DFT results

calcium wolframate [#88]; Slack's formula on r²SCAN's elastic constants; lattice thermal conductivity at 300 K by Slack's formula: 3.0 W/(m K); vs measured: thermal conductivity = 4.6 W/(m K) (single crystal)
KSnO2 [#2]; DFT-r2SCAN; mean voltage with Li down to 1.5 V: 1.72 V; capacity for Li down to 1.5 V: 99 mAh/g; change of volume with Li down to 1.5 V: 15 %; share of the capacity that fully reducing Sn could supply: 100 %
caesium magnesium chloride [#194]; r²SCAN+rVV10; formation energy: -2.35 eV/atom
Ge3Te4 [#166]; optB86b-vdW; density: 6.30 g/cm³; energy above competing phases: 26 meV/atom; states at Fermi level: 0.63 per eV per atom
PdSn [#221]; derived from VASP (r²SCAN) and from the RPA on formation and cohesion (on r²SCAN's orbitals); excess of the RPA's formation energy over the functional's: -0.14 eV per atom
Mg2ScSbO6 [#146]; G0W0 from r²SCAN; theoretical excess of the least direct gap over the band gap by G0W0, before the exciton: 0.09 eV
Li4Fe7O12 [#4]; r²SCAN+U; formation energy: -1.80 eV/atom
PbNb6S8 [#147]; DFT-r2SCAN; shear modulus: 64 GPa; Young's modulus: 160 GPa
BaAg3F6(131) [#65]; DFT-r2SCAN; surface energy: 0.31 J/m2
Mn2GeI6 [#162]; the RPA on the spins' coupling (on r²SCAN+U's orbitals) (remark: too small to rank the orders); lead of parallel spins by the RPA: -1 meV per magnetic atom
ThPd3 [Pm-3m]; DFT-r2SCAN; volume: 18.5 Å³/atom
Fe7Ni5(061) [#65]; DFT-r2SCAN; surface energy: 2.27 J/m2
Cd4ZnTe5 [I-4]; r²SCAN+rVV10; shear modulus: 15 GPa; Young's modulus: 41 GPa
Fe5GeB2 [#140]; DFT-r2SCAN; largest atomic moment: 2.63 μB; magnetisation: 1.66 T; size of the spin polarisation at Fermi level: 44 %; lead of parallel spins over the best other order: 23 meV per magnetic atom
Sc4AgAl3(100) [#47]; DFT-r2SCAN; surface energy: 1.58 J/m2
cobalt(II) aluminate spinel; DFT-r2SCAN; net magnetic moment: 0.00 μB/atom
rock salt silicon monotelluride; r²SCAN+rVV10; density: 5.42 g/cm³; energy above competing phases: 333 meV/atom; cohesive energy: 3.41 eV/atom; states at Fermi level: 0.21 per eV per atom
Hg2Cd2TeS3 [#5]; r²SCAN+rVV10; density: 6.43 g/cm³; energy above competing phases: 62 meV/atom; cohesive energy: 2.42 eV/atom
LaMnSi [P4/nmm]; DFT-PBEsol; shear modulus: 21 GPa; Young's modulus: 57 GPa
Si2H2S3 [#114]; r²SCAN+D4; net magnetic moment: 0.00 μB/atom
magnesium metaborate [#15]; r²SCAN+rVV10; volume: 7.8 Å³/atom
MgCrVO4 [#74]; spin-polarised G0W0 from HSE06 (with PBEsol+U's spin-orbit coupling added); splitting of the conduction edge between the spins by G0W0 from HSE06 with spin-orbit coupling: 0.98 eV; band gap by G0W0 from HSE06 with spin-orbit coupling: 3.25 eV; margin from the conduction edge up to the lowest empty d level by G0W0 from HSE06 with spin-orbit coupling: 0.00 eV
Ca2Al2Sn2O9 [#60]; r²SCAN+rVV10; formation energy: -2.85 eV/atom
Rb2LiAlF6 [#225]; DFT-r2SCAN; net magnetic moment: 0.00 μB/atom